DFT results

Q: What does r2SCAN linear response, Monte Carlo give for Sc2CrC3 in Pbam (transition: Curie)?
A: The Curie point from linear-response theory is 161 K.